Computed values

At the DFT (r2SCAN) level, BaPtV2O8 [C2/m] shows an energy above hull (E_hull) of 0.0 meV/atom, a cohesive energy of 5.61 eV atom⁻¹, a calculated density of 5.13 g cm⁻³ and a ΔE_f with SOC of -2.299 eV atom⁻¹.
According to r²SCAN+rVV10, HgBeTe2 [I-42d] has an energy above hull (E_hull) of 13 meV/atom, a cohesive energy of 2.71 eV atom⁻¹, a calculated density of 6.97 g cm⁻³ and a ΔE_f with SOC of -0.302 eV atom⁻¹.
At the DFT (r2SCAN) level, PbZrO4 [I4_1/a] shows an energy above hull (E_hull) of 47 meV/atom, a cohesive energy of 5.62 eV atom⁻¹, a calculated density of 8.24 g cm⁻³ and a ΔE_f with SOC of -2.268 eV atom⁻¹.
At the r²SCAN+rVV10 level, tristrontium diarsenide [Pnma] shows an energy above hull (E_hull) of 0.0 meV/atom, a cohesive energy of 3.75 eV atom⁻¹ and a calculated density of 4.32 g cm⁻³.
According to r²SCAN+rVV10, nickel phosphorus triselenide [C2/m] has an energy above hull (E_hull) of 0.0 meV/atom, a cohesive energy of 3.59 eV atom⁻¹ and a calculated density of 5.05 g cm⁻³.
At the DFT (r2SCAN) level, MgCdSi2As4 [I-4] shows an energy above hull (E_hull) of 0.0 meV/atom, a cohesive energy of 3.26 eV atom⁻¹ and a calculated density of 4.32 g cm⁻³.
According to r²SCAN+rVV10, Si2TeSe3 [Cm] has an energy above hull (E_hull) of 31 meV/atom, a cohesive energy of 3.74 eV atom⁻¹, a calculated density of 3.88 g cm⁻³ and a ΔE_f with SOC of -0.365 eV atom⁻¹.
According to DFT (r2SCAN), Nd2HgO4 [C2/m] (remark: 4f levels left out) has an energy above hull (E_hull) of 0.0 meV/atom, a calculated density of 7.85 g cm⁻³ and a ΔE_f with SOC of -2.764 eV atom⁻¹.
According to DFT (r2SCAN), Sr2InTaO6 [I4/m] has an energy above hull (E_hull) of 7 meV/atom, a cohesive energy of 6.07 eV atom⁻¹, a calculated density of 7.01 g cm⁻³ and a ΔE_f with SOC of -2.968 eV atom⁻¹.
According to DFT (r2SCAN), Sr2CuO2Cl2 [I4/mmm] has an energy above hull (E_hull) of 0.0 meV/atom, a cohesive energy of 4.63 eV atom⁻¹ and a calculated density of 4.58 g cm⁻³.
At the DFT (r2SCAN) level, Ba4Hf3TiO12 [Amm2] shows an energy above hull (E_hull) of 2 meV/atom, a cohesive energy of 6.89 eV atom⁻¹, a calculated density of 7.72 g cm⁻³ and a ΔE_f with SOC of -3.589 eV atom⁻¹.
According to DFT (r2SCAN), ramsdellite-type titanium(IV) oxide has an energy above hull (E_hull) of 57 meV/atom, a cohesive energy of 6.72 eV atom⁻¹ and a calculated density of 3.90 g cm⁻³. When it is measured, the density is 3.87 g/cm³ (TiO2-R (ramsdellite)). When TiO2 (phase not stated) is measured, the cohesive energy is 1913 kJ/mol, or 6.609 eV per atom (standard enthalpy of atomisation at 298 K).